Computed values

| Compound | Space group | System | Method | Result |
|---|---|---|---|---|
| La5Si5I3 | C2/m | - | r2SCAN+rVV10 | resistivity times mean free path along worst axis 353 ×10⁻¹⁶ Ω m² |
| NiSi3P2 | No. 1 | - | DFT-r2SCAN | bulk modulus 119 GPa |
| AgV2F11 | I4/mcm | - | DFT-r2SCAN | calculated least direct gap 1.64 eV |
| Ni9YSi3 | No. 12 | - | DFT-r2SCAN | states at the Fermi level per eV per atom of its element (Y 4d) 0.37; states at the Fermi level per eV per atom of its element (Ni 3d) 0.69; states at the Fermi level per eV per atom of its element (Si 3p) 0.33 |
| Ga5Ag2Mg | No. 55 | - | DFT-r2SCAN | nearest neighbours (Ag–Ga) 2.70 Å; nearest neighbours (Ga–Ga) 2.72 Å; nearest neighbours (Mg–Ga) 2.72 Å |
| AlTaMn2 | No. 123 | - | DFT-r2SCAN | mean Bader charge (Mn) -0.50 e; mean Bader charge (Ta) 0.42 e; mean Bader charge (Al) 0.59 e |
| Pb2CuB2O6 | No. 14 | - | DFT-r2SCAN | electron effective mass 6.30 m_e |
| CdK2CsCl5 | No. 71 | - | r2SCAN+rVV10 | electron density of states mass 0.55 m_e; effective density of conduction states at 300 K 1e+19 per cm³; distance to the next conduction band 1.64 eV; hole mass 2.0 m_e; hole density of states mass 9.5 m_e; effective density of valence states at 300 K 7.4e+20 per cm³ |
| ZrU2K2Se6 | No. 12 | - | r2SCAN+rVV10 | electrons per atom (filled shells, K 3p) 6.0; band centre from the Fermi level (filled shells, K 3p) -15.01 eV; electrons per atom (filled shells, U 6d) 2.1; electrons per atom (filled shells, U 5f) 3.1; band centre from the Fermi level (filled shells, U 5f) -0.70 eV; electrons per atom (filled shells, Zr 4d) 2.7 |
| TbAuIn | P-62m | - | DFT-r2SCAN | nearest neighbours (Au–In) 2.83 Å; nearest neighbours (Tb–Au) 3.07 Å |
| CuNbZr2 | No. 123 | - | DFT-r2SCAN | nearest neighbours (Zr–Cu) 2.88 Å; nearest neighbours (Zr–Nb) 2.92 Å |
| CoMnCaP2 | No. 119 | - | DFT-r2SCAN | quadrupole coupling size (Mn) 17.8 MHz; highest NQR line (Mn) 5.35 MHz; field gradient Vzz (Co) -0.68 ×10²¹ V/m²; field gradient's asymmetry (Co) 0.00; quadrupole coupling size (Co) 6.93 MHz; highest NQR line (Co) 1.48 MHz |
| arsenopyrite-type RuSbS | - | - | DFT-r2SCAN | hole mass (along b) 0.71 m_e; hole mass (at 9° from a) 0.80 m_e; hole mass (at 9° from the normal to the ab plane) 1.5 m_e |
| Rb3EuF6 | R-3m | - | r2SCAN shifted to the HSE06 gap | onset of direct absorption at 1 per μm 5.33 eV; calculated onset above band gap 0.04 eV; onset of direct absorption at 10 per μm 8.40 eV; direct absorption at 589 nm 0.00 per μm; efficiency of an ideal solar cell 0.5 μm thick by direct absorption 0.0 % |
| SnNiTeO6 | No. 163 | 119Sn Mössbauer spectrum | DFT-r2SCAN | isomer shift against CaSnO3 or SnO2 (Sn) 0.16 mm/s; quadrupole splitting (Sn) -0.66 mm/s; field gradient Vzz (Sn) 8.01 ×10²¹ V/m²; field gradient's asymmetry (Sn) 0.00 |
| In4B6O15 | No. 146 | - | r2SCAN shifted to the HSE06 gap | onset of direct absorption at 1 per μm 5.57 eV; calculated onset above band gap 0.39 eV; onset of direct absorption at 10 per μm 6.63 eV; direct absorption at 589 nm 0.00 per μm; efficiency of an ideal solar cell 0.5 μm thick by direct absorption 0.0 % |